First-principles data

According to DFT-r2SCAN, CuZn2In (P21/m) has a C11 of 127 GPa, a C12 of 63.7 GPa, a C13 of 65.2 GPa, a C22 of 110 GPa, a C23 of 51.2 GPa and a C33 of 138 GPa.

According to DFT-r2SCAN, NdNi2Si2 (I4/mmm) has a C11 of 249 GPa, a C12 of 70.6 GPa, a C13 of 96.1 GPa, a C33 of 204 GPa, a C44 of 89.7 GPa and a C66 of 59.2 GPa.

According to DFT-r2SCAN, Pt9InAl2 (P4/mmm) has a C11 of 317 GPa, a C12 of 200 GPa, a C13 of 192 GPa, a C33 of 318 GPa, a C44 of 99.4 GPa and a C66 of 105 GPa.

At the DFT-r2SCAN level, CaPt8Y3 (P3m1) shows a C11 of 273 GPa, a C12 of 126 GPa, a C13 of 110 GPa, a C33 of 276 GPa, a C44 of 26.9 GPa and a C14 of -2.1 GPa.

According to r2SCAN+rVV10, ClI2N3Sr6 (P-3m1) has a C11 of 98.1 GPa, a C12 of 31.0 GPa, a C13 of 26.9 GPa, a C33 of 90.3 GPa, a C44 of 29.6 GPa and a C14 of -6.8 GPa.

According to DFT-r2SCAN, CuGe12P3Si16 (P1) has a C45 of 11.6 GPa, a C46 of -5.3 GPa and a C56 of -1.7 GPa.

According to DFT-r2SCAN, Cs2O6PtTl2 (C2/m) has a C46 of 4.4 GPa.

At the DFT-r2SCAN level, ordered W2.5Mo0.5Al (P-4m2) shows a C11 of 530 GPa, a C12 of 125 GPa, a C13 of 134 GPa, a C33 of 513 GPa, a C44 of 127 GPa and a C66 of 123 GPa.

At the DFT-r2SCAN level, C4HgMnN4Se4 (I-4) shows a C11 of 22.6 GPa, a C12 of 7.6 GPa, a C13 of 7.1 GPa, a C33 of 6.8 GPa, a C44 of 4.3 GPa and a C66 of 2.2 GPa.

At the DFT-r2SCAN level, lithium trisilicate (Pbcm) shows a C11 of 115 GPa, a C12 of 39.2 GPa, a C13 of 59.3 GPa, a C22 of 129 GPa, a C23 of 38.7 GPa and a C33 of 165 GPa.

At the DFT-r2SCAN level, CaF6GaLi (P-31c) shows a C11 of 115 GPa, a C12 of 46.5 GPa, a C13 of 53.6 GPa, a C33 of 103 GPa, a C44 of 49.4 GPa and a C15 of 16.9 GPa.

According to DFT-r2SCAN, Y8NiCu2 (C2/m) has a C46 of 4.5 GPa.